Simulation summary

Within HSE06 hybrid DFT, MgCdPbHgSe4 in I-4, tetragonal (under 3 GPa) is found to have a calculated Eg^dir of 2.390 eV. Fe2Ir2Pd3 in R3m, rhombohedral (in the unit cell of Fe2Co2Pd3) was studied in GGA-PBEsol, where its net magnetic moment μ equals 0.74 Bohr magnetons per atom. Within HSE06 hybrid DFT, Mg2Cd5Te7 in R3m, rhombohedral ((0001) biaxial strain, ε = +2.25%) is found to have a calculated Eg^dir of 1.647 eV, an elastic strain energy of 7.218 meV/atom and a mean in-plane stress σ∥ (positive = tensile) of 1.543 GPa. HfPdFeGa in F-43m was studied in MACE-MPA-0 (machine-learned potential) (remark: not the ground state), where its incompressibility equals 136 GPa. Within HSE06 hybrid DFT, Li7Pt2 in P-31m is found to have a calculated VBM–CBM gap of 0.00 eV. Within GGA-PBEsol, Ca5Au4Mg in P4/mmm, tetragonal (ε_[001] = -2.4%, uniaxial) is found to have an atomic volume of 24.0 Å3/atom. Ti3Co5Al2 in P4/mmm was studied in GGA-PBEsol, where its calculated VBM–CBM gap equals 0.00 eV. MgCo2Si in Fm-3m, cubic was studied in HSE06 hybrid DFT, where its density of electronic states g(E) within roughly 0.2 eV on either side of the Fermi level equals 0.211 states/eV per atom and its average vF equals 3.820 10⁵ m/s. In the lab, Ar (solid, Fm-3m) at ambient pressure shows an electron mass of 0.5 m_e (from Wannier series of Xe impurity, impurity exciton spectra). Within rVV10, fcc argon (under 1.5 GPa) is found to have an average electron effective mass of 0.49 m0. Within rVV10, Nb2SSeTe2 in P3m1, trigonal (remark: without LO-TO splitting) is found to have a maximum zone-center phonon frequency (no LO-TO splitting) of 317 cm-1. Within GFN1-xTB (tight binding), Sn4CGe3 in P3m1, trigonal is found to have a modulus of rigidity (Hill average) of 8.44 GPa, a Young's modulus (Voigt–Reuss–Hill average) of 24.33 GPa, an elastic modulus C11 of 72.24 GPa, an elastic modulus C12 of 66.36 GPa, an elastic modulus C13 of 59.61 GPa and an elastic modulus C33 of 130.1 GPa. Within SevenNet-l3i5 (machine-learned potential), Zn4NiAgGa2 in P4/mmm is found to have a heat of formation of -0.04 eV/atom.